First-principles data

Within r²SCAN+rVV10, ZnBeTe2 (#31) (at 600 K) is found to have a lattice contribution to the thermal conductivity parallel to a of 8.6 W/m-K, a κL along b of 7.6 W/m-K and a lattice thermal conductivity along the c axis of 7.6 W/m-K.